* HfZr₄CN₄(010) slab (Imm2), film thickness 4.6 Å: HSE06 (remark: doubtful: it includes the strain energy of another functional's geometry) surface energy γ 1.67 J/m^2
* SrCuZn₃(100) slab (Cmcm), film thickness 12.0 Å: r2SCAN surface energy γ 0.87 J/m^2
* Ta₃Mo₂Rh(010) slab (Cmmm), film thickness 20.1 Å: mBEEF (remark: doubtful: it includes the strain energy of another functional's geometry) surface energy γ 3.26 J/m^2
* Mg₃Au₂In(101) slab (P4/mmm), film thickness 9.5 Å: HSE06 (remark: doubtful: it includes the strain energy of another functional's geometry) surface energy γ 0.90 J/m^2
* Ba2PtGa (R3m), (11-20) surface, 4.5 Å film: PET-OMAD-S (machine-learned potential) surface energy γ 0.42 J/m^2
* ZrNbGa(100) slab (I4/mmm), film thickness 3.8 Å: PBEsol surface energy γ 2.23 J/m^2
* Zr₂Sn(100) slab (Pnma), film thickness 5.9 Å: r2SCAN surface energy γ 1.55 J/m^2
* MgSbSe2I (C2/m), (010) surface, 6.1 Å film: LDA (remark: doubtful: it includes the strain energy of another functional's geometry) surface energy γ 0.67 J/m^2